* InNbOCl₄ in C2: r2SCAN+rVV10 electric field gradient (EFG) Vzz at indium nuclei -1.02 ×10²¹ V/m², indium electric field gradient (EFG) asymmetry parameter 0.95, magnitude of CQ(In) 19.0 MHz, highest In NQR frequency 2.91 MHz, electric field gradient (EFG) Vzz at niobium nuclei -13.2 ×10²¹ V/m², niobium electric field gradient (EFG) asymmetry parameter 0.13
* C10H12MoO2S4 in P-1: r2SCAN+rVV10 electric field gradient (EFG) Vzz at molybdenum nuclei -15.7 ×10²¹ V/m², molybdenum electric field gradient (EFG) asymmetry parameter 0.36, magnitude of CQ(Mo) 8.34 MHz, highest Mo NQR frequency 2.44 MHz
* Fe₂Co in P2₁/m: r2SCAN electric field gradient (EFG) Vzz at cobalt nuclei 1.56 ×10²¹ V/m², cobalt electric field gradient (EFG) asymmetry parameter 0.81, magnitude of CQ(Co) 15.9 MHz, highest Co NQR frequency 3.16 MHz
* ordered AgGa₀.₂₅Al₁.₇₅ in P-3m1: r2SCAN electric field gradient (EFG) Vzz at gallium nuclei -6.20 ×10²¹ V/m², gallium electric field gradient (EFG) asymmetry parameter 0.00, magnitude of CQ(Ga) 25.6 MHz, highest Ga NQR frequency 12.8 MHz
* KLa₅V₂O₁₃ in C2/m: r2SCAN electric field gradient (EFG) Vzz at potassium nuclei 3.16 ×10²¹ V/m², potassium electric field gradient (EFG) asymmetry parameter 0.49, magnitude of CQ(K) 4.60 MHz, highest K NQR frequency 2.39 MHz
* K₂LaBiS₄ in P2/m: r2SCAN+rVV10 electric field gradient (EFG) Vzz at lanthanum nuclei 5.56 ×10²¹ V/m², lanthanum electric field gradient (EFG) asymmetry parameter 0.12, magnitude of CQ(La) 27.7 MHz, highest La NQR frequency 5.92 MHz, electric field gradient (EFG) Vzz at bismuth nuclei 3.18 ×10²¹ V/m², bismuth electric field gradient (EFG) asymmetry parameter 0.63
* Cs₃Er₂Br₉ in R-3c: r2SCAN+rVV10 electric field gradient (EFG) Vzz at cesium nuclei -1.45 ×10²¹ V/m², cesium electric field gradient (EFG) asymmetry parameter 0.47, magnitude of CQ(Cs) 0.121 MHz, highest Cs NQR frequency 0.025 MHz
* CaScZn₂ in P4/mmm: r2SCAN electric field gradient (EFG) Vzz at calcium nuclei -1.67 ×10²¹ V/m², calcium electric field gradient (EFG) asymmetry parameter 0.00, magnitude of CQ(Ca) 1.64 MHz, highest Ca NQR frequency 0.352 MHz, electric field gradient (EFG) Vzz at scandium nuclei 2.34 ×10²¹ V/m², scandium electric field gradient (EFG) asymmetry parameter 0.00
* Mg₂Pd₅Zn in Pbam: r2SCAN electric field gradient (EFG) Vzz at magnesium nuclei -0.26 ×10²¹ V/m², magnesium electric field gradient (EFG) asymmetry parameter 0.79, magnitude of CQ(Mg) 1.24 MHz, highest Mg NQR frequency 0.341 MHz, electric field gradient (EFG) Vzz at zinc nuclei 2.12 ×10²¹ V/m², zinc electric field gradient (EFG) asymmetry parameter 0.54
* Ba₂RhZn₆ in P-3m1: r2SCAN electric field gradient (EFG) Vzz at barium nuclei 1.35 ×10²¹ V/m², barium electric field gradient (EFG) asymmetry parameter 0.00, magnitude of CQ(Ba) 7.69 MHz, highest Ba NQR frequency 3.85 MHz, electric field gradient (EFG) Vzz at rhodium nuclei -0.38 ×10²¹ V/m², rhodium electric field gradient (EFG) asymmetry parameter 0.00
* Ag₅GaBr₈ in I-4m2: r2SCAN+rVV10 electric field gradient (EFG) Vzz at gallium nuclei 2.31 ×10²¹ V/m², gallium electric field gradient (EFG) asymmetry parameter 0.00, magnitude of CQ(Ga) 9.56 MHz, highest Ga NQR frequency 4.78 MHz
* Pt3CuBe2 in P4/mmm: r2SCAN electric field gradient (EFG) Vzz at copper nuclei 0.89 ×10²¹ V/m², copper electric field gradient (EFG) asymmetry parameter 0.00, magnitude of CQ(Cu) 4.74 MHz, highest Cu NQR frequency 2.37 MHz, electric field gradient (EFG) Vzz at beryllium nuclei -0.03 ×10²¹ V/m²